Relaxed structures from a DFT study of Ca on Ga's site at the threading edge (a-type) dislocation in GaN (P63mc)

They can include metastable forms and reference structures, such as a clean host or a free molecule. Learned potentials proposed many of the starting structures, and made any amorphous part.

The defect in the perfect supercell (CaGa335N336, charge -1), relaxed in r2SCAN:
672
Lattice="17.5099 -19.2996 0 20.6935 19.2996 0 0 0 10.3674" pbc="T T T"
N 15.916 -14.693 1.945
N 19.104 -14.693 1.945
N 22.293 -14.699 1.942
N 11.137 -11.944 1.947
N 14.316 -11.935 1.948
N 17.51 -11.938 1.94
N 20.703 -11.935 1.948
N 23.883 -11.943 1.947
N 9.548 -9.189 1.948
N 12.729 -9.183 1.948
N 15.916 -9.184 1.947
N 19.104 -9.184 1.947
N 22.291 -9.182 1.948
N 25.472 -9.187 1.948
N 7.959 -6.434 1.948
N 11.141 -6.43 1.948
N 14.325 -6.429 1.948
N 17.51 -6.429 1.948
N 20.695 -6.429 1.949
N 23.879 -6.429 1.949
N 27.061 -6.432 1.949
N 30.243 -6.436 1.948
N 6.37 -3.68 1.947
N 9.552 -3.675 1.948
N 12.735 -3.674 1.949
N 15.919 -3.674 1.949
N 19.102 -3.674 1.949
N 22.285 -3.674 1.949
N 25.468 -3.674 1.949
N 28.65 -3.677 1.948
N 31.832 -3.681 1.947
N 1.6 -0.926 1.944
N 4.782 -0.923 1.94
N 7.964 -0.919 1.947
N 11.146 -0.918 1.948
N 14.328 -0.918 1.949
N 17.511 -0.918 1.95
N 20.693 -0.918 1.95
N 23.875 -0.918 1.95
N 27.057 -0.919 1.949
N 30.238 -0.92 1.947
N 33.42 -0.923 1.94
N 36.603 -0.926 1.945
N 3.194 1.835 1.945
N 6.382 1.842 1.948
N 9.56 1.84 1.948
N 12.739 1.839 1.949
N 15.92 1.838 1.95
N 22.283 1.838 1.95
N 25.464 1.839 1.949
N 28.643 1.839 1.948
N 31.821 1.841 1.948
N 35.009 1.834 1.945
N 7.966 4.598 1.947
N 11.147 4.596 1.949
N 14.329 4.595 1.95
N 17.51 4.594 1.95
N 20.692 4.594 1.95
N 23.874 4.594 1.949
N 27.056 4.595 1.949
N 30.238 4.597 1.947
N 33.42 4.6 1.942
N 15.918 7.35 1.95
N 19.101 7.349 1.949
N 22.284 7.35 1.949
N 9.555 7.354 1.948
N 12.736 7.351 1.949
N 25.466 7.351 1.949
N 28.649 7.352 1.948
N 11.144 10.109 1.949
N 14.325 10.105 1.949
N 17.509 10.104 1.949
N 20.693 10.104 1.949
N 23.876 10.105 1.948
N 27.06 10.106 1.948
N 15.915 12.858 1.948
N 19.101 12.859 1.947
N 22.285 12.859 1.947
N 25.471 12.858 1.948
N 17.504 15.609 1.948
N 20.693 15.614 1.942
N 23.881 15.609 1.948
N 19.101 1.838 1.95
N 17.509 -17.461 2.159
Ga 14.329 -15.625 2.57
Ga 17.51 -15.623 2.617
Ga 20.691 -15.624 2.57
Ga 12.733 -12.866 2.584
Ga 15.916 -12.861 2.578
Ga 19.104 -12.861 2.578
Ga 22.287 -12.866 2.584
Ga 11.141 -10.108 2.586
Ga 14.323 -10.104 2.587
Ga 17.51 -10.108 2.583
Ga 20.696 -10.103 2.587
Ga 23.879 -10.108 2.587
Ga 27.061 -10.109 2.587
Ga 9.55 -7.352 2.587
Ga 15.918 -7.35 2.586
Ga 19.102 -7.35 2.587
Ga 25.47 -7.351 2.588
Ga 28.652 -7.352 2.588
Ga 12.733 -7.348 2.587
Ga 22.287 -7.348 2.588
Ga 4.778 -4.6 2.587
Ga 7.959 -4.595 2.586
Ga 11.142 -4.593 2.587
Ga 14.326 -4.594 2.587
Ga 17.51 -4.594 2.588
Ga 20.694 -4.594 2.588
Ga 23.878 -4.593 2.588
Ga 27.061 -4.594 2.587
Ga 30.244 -4.596 2.586
Ga 3.187 -1.842 2.578
Ga 6.367 -1.838 2.583
Ga 9.551 -1.837 2.586
Ga 12.735 -1.837 2.588
Ga 15.918 -1.837 2.588
Ga 19.102 -1.837 2.588
Ga 22.285 -1.837 2.588
Ga 25.468 -1.837 2.588
Ga 28.651 -1.838 2.587
Ga 31.835 -1.838 2.583
Ga 35.016 -1.843 2.578
Ga 1.592 0.919 2.617
Ga 4.781 0.919 2.578
Ga 7.965 0.92 2.587
Ga 11.146 0.919 2.588
Ga 14.328 0.919 2.588
Ga 17.51 0.919 2.589
Ga 20.693 0.919 2.589
Ga 23.875 0.919 2.588
Ga 27.057 0.919 2.588
Ga 30.238 0.919 2.587
Ga 33.422 0.918 2.578
Ga 36.611 0.919 2.617
Ga 6.368 3.678 2.584
Ga 9.552 3.677 2.587
Ga 12.736 3.676 2.588
Ga 15.919 3.676 2.588
Ga 19.101 3.676 2.589
Ga 22.284 3.676 2.588
Ga 25.467 3.676 2.588
Ga 28.651 3.677 2.587
Ga 31.835 3.677 2.584
Ga 7.96 6.434 2.586
Ga 11.143 6.433 2.588
Ga 14.326 6.433 2.588
Ga 17.51 6.432 2.588
Ga 20.693 6.432 2.588
Ga 23.876 6.433 2.588
Ga 27.059 6.433 2.587
Ga 30.243 6.433 2.586
Ga 12.734 9.189 2.588
Ga 15.918 9.189 2.588
Ga 19.101 9.189 2.588
Ga 22.285 9.189 2.587
Ga 25.468 9.189 2.587
Ga 28.652 9.189 2.587
Ga 14.324 11.944 2.588
Ga 17.509 11.945 2.587
Ga 20.693 11.945 2.586
Ga 23.877 11.945 2.586
Ga 27.062 11.944 2.587
Ga 15.915 14.699 2.587
Ga 19.102 14.703 2.584
Ga 22.284 14.703 2.584
Ga 20.693 17.464 2.569
N 14.319 -15.619 4.523
N 20.701 -15.618 4.523
N 12.73 -12.863 4.537
N 15.914 -12.85 4.531
N 19.106 -12.85 4.531
N 22.29 -12.862 4.537
N 11.141 -10.107 4.539
N 14.323 -10.099 4.539
N 17.51 -10.102 4.538
N 20.697 -10.099 4.539
N 23.88 -10.106 4.54
N 27.062 -10.108 4.54
N 9.551 -7.352 4.54
N 25.469 -7.35 4.541
N 28.651 -7.353 4.541
N 12.733 -7.347 4.54
N 15.918 -7.347 4.54
N 19.102 -7.347 4.54
N 22.287 -7.346 4.54
N 4.781 -4.603 4.539
N 7.962 -4.597 4.539
N 11.144 -4.593 4.54
N 14.327 -4.592 4.541
N 17.51 -4.592 4.541
N 20.694 -4.592 4.541
N 23.877 -4.592 4.541
N 27.059 -4.595 4.541
N 30.241 -4.598 4.54
N 3.195 -1.849 4.531
N 6.373 -1.841 4.537
N 9.555 -1.838 4.54
N 12.737 -1.837 4.541
N 15.919 -1.836 4.541
N 19.102 -1.836 4.541
N 22.284 -1.837 4.541
N 25.466 -1.837 4.541
N 28.648 -1.839 4.54
N 31.83 -1.841 4.538
N 35.008 -1.85 4.531
N 4.791 0.916 4.531
N 7.969 0.918 4.539
N 11.148 0.919 4.54
N 14.329 0.919 4.541
N 17.511 0.919 4.542
N 20.692 0.919 4.542
N 23.874 0.919 4.541
N 27.055 0.919 4.54
N 30.234 0.918 4.539
N 33.412 0.915 4.531
N 6.373 3.679 4.537
N 9.555 3.677 4.54
N 12.737 3.676 4.541
N 15.919 3.676 4.542
N 19.101 3.676 4.542
N 22.284 3.676 4.542
N 25.466 3.676 4.541
N 28.648 3.677 4.54
N 31.83 3.678 4.537
N 7.962 6.436 4.539
N 11.144 6.433 4.541
N 14.327 6.432 4.541
N 17.51 6.432 4.541
N 20.693 6.432 4.541
N 23.875 6.432 4.541
N 27.058 6.433 4.54
N 30.241 6.434 4.539
N 12.734 9.188 4.541
N 15.917 9.188 4.541
N 19.101 9.187 4.541
N 22.285 9.187 4.541
N 25.468 9.188 4.54
N 28.652 9.189 4.54
N 14.323 11.943 4.54
N 17.508 11.943 4.54
N 20.693 11.943 4.54
N 23.878 11.943 4.539
N 27.063 11.944 4.54
N 15.912 14.696 4.539
N 19.1 14.698 4.537
N 22.286 14.698 4.537
N 20.693 17.453 4.523
N 17.51 -15.599 4.579
N 1.612 0.907 4.579
N 36.591 0.907 4.579
Ga 17.51 -17.461 5.185
Ga 15.906 -14.693 5.172
Ga 19.113 -14.693 5.172
Ga 22.284 -14.704 5.175
Ga 11.142 -11.947 5.178
Ga 14.324 -11.942 5.175
Ga 17.51 -11.946 5.176
Ga 20.696 -11.942 5.175
Ga 23.878 -11.946 5.178
Ga 9.55 -9.19 5.179
Ga 12.732 -9.187 5.178
Ga 15.918 -9.188 5.177
Ga 19.102 -9.188 5.177
Ga 22.288 -9.186 5.178
Ga 25.469 -9.189 5.179
Ga 7.959 -6.433 5.178
Ga 11.141 -6.431 5.179
Ga 14.326 -6.432 5.179
Ga 17.51 -6.432 5.179
Ga 20.694 -6.431 5.179
Ga 23.878 -6.431 5.179
Ga 27.061 -6.433 5.179
Ga 30.244 -6.434 5.179
Ga 6.368 -3.676 5.177
Ga 9.551 -3.675 5.178
Ga 12.734 -3.675 5.179
Ga 15.918 -3.675 5.179
Ga 19.102 -3.675 5.18
Ga 22.285 -3.675 5.18
Ga 25.469 -3.675 5.179
Ga 28.652 -3.676 5.179
Ga 31.835 -3.677 5.177
Ga 1.595 -0.934 5.171
Ga 4.775 -0.919 5.176
Ga 7.96 -0.919 5.177
Ga 11.143 -0.919 5.179
Ga 14.327 -0.919 5.18
Ga 17.51 -0.919 5.18
Ga 20.693 -0.919 5.18
Ga 23.876 -0.918 5.18
Ga 27.06 -0.919 5.179
Ga 30.243 -0.919 5.177
Ga 33.428 -0.919 5.176
Ga 36.608 -0.935 5.172
Ga 3.199 1.843 5.172
Ga 6.372 1.838 5.175
Ga 9.554 1.839 5.178
Ga 12.737 1.838 5.18
Ga 15.919 1.838 5.18
Ga 19.101 1.838 5.181
Ga 22.284 1.838 5.18
Ga 25.466 1.838 5.18
Ga 28.649 1.839 5.178
Ga 31.831 1.838 5.175
Ga 35.004 1.843 5.172
Ga 7.96 4.596 5.178
Ga 11.143 4.595 5.179
Ga 14.327 4.595 5.18
Ga 17.51 4.595 5.18
Ga 20.693 4.595 5.18
Ga 23.876 4.595 5.18
Ga 27.059 4.595 5.179
Ga 30.244 4.595 5.178
Ga 33.429 4.595 5.175
Ga 9.551 7.353 5.179
Ga 12.734 7.351 5.18
Ga 15.918 7.351 5.18
Ga 19.101 7.351 5.18
Ga 22.285 7.352 5.18
Ga 25.468 7.352 5.179
Ga 28.652 7.352 5.179
Ga 11.143 10.109 5.179
Ga 14.325 10.107 5.179
Ga 17.509 10.108 5.179
Ga 20.693 10.108 5.179
Ga 23.877 10.108 5.179
Ga 27.061 10.108 5.179
Ga 15.916 12.863 5.178
Ga 19.101 12.865 5.178
Ga 22.285 12.865 5.178
Ga 25.47 12.863 5.178
Ga 17.507 15.619 5.175
Ga 20.693 15.624 5.175
Ga 23.88 15.619 5.175
N 15.889 -14.682 7.11
N 19.13 -14.682 7.11
N 22.296 -14.698 7.129
N 11.136 -11.943 7.13
N 14.317 -11.934 7.126
N 17.51 -11.942 7.13
N 20.703 -11.933 7.126
N 23.883 -11.942 7.13
N 9.548 -9.188 7.132
N 12.729 -9.182 7.13
N 15.917 -9.184 7.13
N 19.103 -9.184 7.13
N 22.291 -9.182 7.13
N 25.472 -9.187 7.132
N 7.959 -6.434 7.132
N 11.141 -6.43 7.132
N 14.326 -6.429 7.132
N 17.51 -6.429 7.132
N 20.695 -6.429 7.132
N 23.88 -6.429 7.132
N 27.061 -6.432 7.132
N 30.243 -6.436 7.132
N 6.37 -3.679 7.13
N 9.552 -3.675 7.131
N 12.735 -3.674 7.132
N 15.919 -3.674 7.133
N 19.102 -3.674 7.133
N 22.285 -3.674 7.133
N 25.468 -3.674 7.133
N 28.65 -3.677 7.132
N 31.832 -3.68 7.13
N 1.596 -0.955 7.11
N 36.606 -0.955 7.11
N 4.779 -0.921 7.13
N 7.964 -0.919 7.13
N 11.146 -0.918 7.132
N 14.328 -0.918 7.133
N 17.511 -0.918 7.133
N 20.693 -0.918 7.133
N 23.875 -0.918 7.133
N 27.057 -0.919 7.132
N 30.239 -0.92 7.13
N 33.423 -0.922 7.13
N 6.383 1.841 7.126
N 9.561 1.84 7.13
N 12.74 1.839 7.132
N 15.92 1.838 7.133
N 19.101 1.838 7.133
N 22.283 1.838 7.133
N 25.463 1.839 7.132
N 28.642 1.839 7.131
N 31.82 1.839 7.126
N 3.217 1.852 7.11
N 34.986 1.852 7.11
N 7.967 4.598 7.13
N 11.147 4.596 7.132
N 14.329 4.595 7.133
N 17.51 4.594 7.133
N 20.692 4.594 7.133
N 23.874 4.594 7.133
N 27.056 4.595 7.132
N 30.237 4.597 7.13
N 33.417 4.601 7.129
N 15.918 7.35 7.133
N 19.101 7.349 7.133
N 22.284 7.35 7.133
N 9.555 7.354 7.132
N 12.736 7.351 7.133
N 25.466 7.35 7.132
N 28.649 7.352 7.131
N 11.144 10.109 7.133
N 14.325 10.105 7.132
N 17.509 10.104 7.132
N 20.693 10.104 7.132
N 23.876 10.105 7.132
N 27.06 10.106 7.132
N 15.915 12.857 7.131
N 19.1 12.858 7.13
N 22.286 12.858 7.13
N 25.471 12.858 7.13
N 17.503 15.608 7.126
N 20.693 15.611 7.129
N 23.883 15.609 7.126
N 17.51 -17.461 7.176
Ga 17.51 -15.568 7.745
Ga 1.639 0.892 7.744
Ga 36.564 0.892 7.744
Ga 14.324 -15.622 7.769
Ga 20.696 -15.622 7.769
Ga 12.733 -12.864 7.767
Ga 15.911 -12.858 7.773
Ga 19.109 -12.858 7.773
Ga 22.287 -12.863 7.767
Ga 11.141 -10.107 7.77
Ga 14.322 -10.103 7.769
Ga 17.51 -10.107 7.769
Ga 20.697 -10.102 7.769
Ga 23.879 -10.107 7.77
Ga 27.061 -10.109 7.771
Ga 9.55 -7.351 7.77
Ga 15.918 -7.35 7.77
Ga 19.102 -7.35 7.771
Ga 25.47 -7.351 7.771
Ga 28.652 -7.352 7.771
Ga 12.732 -7.348 7.77
Ga 22.287 -7.348 7.771
Ga 4.778 -4.601 7.769
Ga 7.959 -4.595 7.77
Ga 11.142 -4.593 7.771
Ga 14.326 -4.594 7.771
Ga 17.51 -4.594 7.771
Ga 20.694 -4.593 7.771
Ga 23.878 -4.593 7.771
Ga 27.061 -4.594 7.771
Ga 30.243 -4.596 7.77
Ga 3.187 -1.848 7.772
Ga 6.368 -1.838 7.769
Ga 9.552 -1.837 7.77
Ga 12.735 -1.837 7.771
Ga 15.918 -1.837 7.772
Ga 19.102 -1.837 7.772
Ga 22.285 -1.837 7.772
Ga 25.468 -1.837 7.771
Ga 28.651 -1.838 7.771
Ga 31.835 -1.839 7.769
Ga 35.016 -1.849 7.773
Ga 4.786 0.922 7.773
Ga 7.966 0.92 7.769
Ga 11.147 0.92 7.771
Ga 14.328 0.919 7.772
Ga 17.51 0.919 7.772
Ga 20.693 0.919 7.772
Ga 23.875 0.919 7.772
Ga 27.056 0.92 7.771
Ga 30.237 0.92 7.769
Ga 33.417 0.921 7.773
Ga 6.37 3.677 7.767
Ga 9.553 3.677 7.77
Ga 12.736 3.676 7.771
Ga 15.919 3.676 7.772
Ga 19.101 3.676 7.772
Ga 22.284 3.676 7.772
Ga 25.467 3.676 7.771
Ga 28.65 3.677 7.77
Ga 31.833 3.676 7.767
Ga 7.961 6.434 7.769
Ga 11.143 6.433 7.771
Ga 14.326 6.433 7.772
Ga 17.51 6.432 7.772
Ga 20.693 6.432 7.772
Ga 23.876 6.433 7.771
Ga 27.059 6.433 7.771
Ga 30.243 6.434 7.769
Ga 12.734 9.189 7.771
Ga 15.918 9.188 7.771
Ga 19.101 9.189 7.771
Ga 22.285 9.189 7.771
Ga 25.468 9.189 7.771
Ga 28.652 9.189 7.77
Ga 14.324 11.944 7.771
Ga 17.509 11.944 7.77
Ga 20.693 11.945 7.769
Ga 23.877 11.945 7.77
Ga 27.062 11.944 7.77
Ga 15.915 14.698 7.769
Ga 19.1 14.701 7.767
Ga 22.286 14.701 7.767
Ga 20.693 17.459 7.769
N 17.51 -15.337 9.627
N 1.84 0.776 9.626
N 36.363 0.775 9.626
N 14.321 -15.62 9.724
N 20.699 -15.62 9.724
N 12.724 -12.858 9.721
N 22.296 -12.857 9.721
N 15.886 -12.799 9.721
N 19.134 -12.798 9.721
N 11.139 -10.105 9.723
N 14.314 -10.081 9.721
N 17.51 -10.089 9.721
N 20.706 -10.081 9.721
N 23.882 -10.103 9.723
N 27.063 -10.108 9.724
N 9.552 -7.352 9.724
N 28.65 -7.354 9.724
N 12.731 -7.341 9.723
N 15.917 -7.342 9.723
N 19.103 -7.342 9.723
N 22.29 -7.34 9.723
N 25.47 -7.349 9.724
N 4.792 -4.62 9.721
N 7.965 -4.599 9.723
N 11.144 -4.592 9.724
N 14.327 -4.59 9.724
N 17.511 -4.59 9.724
N 20.694 -4.59 9.725
N 23.877 -4.59 9.724
N 27.058 -4.595 9.724
N 30.237 -4.601 9.723
N 3.225 -1.9 9.721
N 34.977 -1.9 9.721
N 6.384 -1.847 9.72
N 9.559 -1.839 9.723
N 12.739 -1.837 9.724
N 15.92 -1.836 9.725
N 19.102 -1.836 9.725
N 22.284 -1.836 9.725
N 25.465 -1.837 9.724
N 28.643 -1.841 9.723
N 31.819 -1.848 9.721
N 4.85 0.914 9.721
N 7.989 0.918 9.721
N 11.156 0.919 9.723
N 14.332 0.919 9.725
N 17.511 0.92 9.725
N 20.692 0.919 9.725
N 23.871 0.919 9.725
N 27.047 0.918 9.723
N 30.213 0.916 9.721
N 33.353 0.913 9.721
N 6.38 3.682 9.721
N 9.559 3.678 9.724
N 12.739 3.676 9.725
N 15.92 3.676 9.725
N 19.101 3.675 9.725
N 22.283 3.676 9.725
N 25.464 3.676 9.725
N 28.645 3.677 9.724
N 31.824 3.681 9.721
N 7.966 6.438 9.723
N 11.146 6.433 9.724
N 14.327 6.432 9.725
N 17.51 6.431 9.725
N 20.692 6.431 9.725
N 23.875 6.431 9.725
N 27.057 6.433 9.724
N 30.238 6.436 9.722
N 12.733 9.187 9.724
N 15.917 9.186 9.725
N 19.101 9.185 9.724
N 22.284 9.185 9.724
N 25.468 9.187 9.724
N 28.652 9.188 9.723
N 14.319 11.937 9.723
N 17.507 11.939 9.724
N 20.693 11.938 9.723
N 23.878 11.94 9.723
N 27.066 11.938 9.723
N 15.9 14.679 9.721
N 19.099 14.69 9.721
N 22.287 14.691 9.721
N 20.693 17.455 9.724
Ca 17.51 -17.462 10.281
Ga 15.912 -14.648 10.347
Ga 19.107 -14.647 10.347
Ga 1.638 -0.952 10.347
Ga 36.565 -0.952 10.347
Ga 3.235 1.815 10.347
Ga 34.968 1.815 10.347
Ga 22.287 -14.703 10.356
Ga 11.137 -11.945 10.361
Ga 14.306 -11.918 10.362
Ga 17.51 -11.936 10.351
Ga 20.714 -11.918 10.362
Ga 23.882 -11.945 10.361
Ga 9.549 -9.19 10.362
Ga 12.726 -9.178 10.362
Ga 15.916 -9.183 10.36
Ga 19.104 -9.183 10.36
Ga 22.294 -9.177 10.362
Ga 25.471 -9.188 10.363
Ga 7.96 -6.435 10.362
Ga 11.14 -6.428 10.363
Ga 14.325 -6.429 10.362
Ga 17.51 -6.43 10.362
Ga 20.695 -6.429 10.362
Ga 23.88 -6.428 10.363
Ga 27.061 -6.433 10.363
Ga 30.242 -6.436 10.362
Ga 6.371 -3.681 10.36
Ga 9.552 -3.675 10.362
Ga 12.735 -3.674 10.363
Ga 15.918 -3.674 10.363
Ga 19.102 -3.674 10.363
Ga 22.285 -3.674 10.363
Ga 25.469 -3.674 10.363
Ga 28.65 -3.677 10.362
Ga 31.832 -3.681 10.36
Ga 4.784 -0.924 10.351
Ga 7.965 -0.919 10.36
Ga 11.146 -0.918 10.362
Ga 14.328 -0.918 10.363
Ga 17.51 -0.918 10.364
Ga 20.693 -0.918 10.364
Ga 23.875 -0.918 10.364
Ga 27.057 -0.919 10.363
Ga 30.238 -0.92 10.36
Ga 33.418 -0.925 10.351
Ga 6.402 1.842 10.362
Ga 9.565 1.839 10.363
Ga 12.741 1.839 10.363
Ga 15.92 1.838 10.364
Ga 19.101 1.838 10.364
Ga 22.283 1.838 10.364
Ga 25.462 1.839 10.364
Ga 28.638 1.839 10.363
Ga 31.801 1.841 10.362
Ga 7.964 4.599 10.361
Ga 11.145 4.596 10.363
Ga 14.328 4.595 10.364
Ga 17.51 4.595 10.364
Ga 20.693 4.595 10.364
Ga 23.875 4.595 10.364
Ga 27.057 4.596 10.363
Ga 30.24 4.598 10.361
Ga 33.426 4.596 10.356
Ga 9.554 7.354 10.363
Ga 12.735 7.351 10.364
Ga 15.918 7.35 10.364
Ga 19.101 7.35 10.364
Ga 22.284 7.351 10.364
Ga 25.467 7.351 10.363
Ga 28.65 7.352 10.362
Ga 11.143 10.109 10.363
Ga 14.324 10.104 10.363
Ga 17.509 10.105 10.363
Ga 20.693 10.105 10.363
Ga 23.876 10.106 10.363
Ga 27.062 10.105 10.363
Ga 15.912 12.853 10.363
Ga 19.102 12.86 10.361
Ga 22.284 12.86 10.361
Ga 25.474 12.853 10.362
Ga 17.495 15.591 10.362
Ga 20.693 15.621 10.356
Ga 23.891 15.592 10.362
